Simulation summary

AlN, Hf_Al-S_N pair, charge 0, spin 1, about C3v symmetry, nucleus: N with 3 Al at 1.84 to 1.86 Å and 1 Hf at 2.10 Å, 2.1 Å from the atom with the most spin, mean of 3 alike by r²SCAN on HSE06 geometries (remark: in a test radical the isotropic part was over 25% off the all-electron value) → isotropic ¹⁴N hyperfine coupling a 0.00 MHz, axial ¹⁴N hyperfine coupling b (A∥ = a + 2b) 1.11 MHz